Formula	Symmetry	Functional	Calculated minimum direct band gap [eV]
tetragonal AgCuHgSiS4	I-4	r2SCAN50	4.194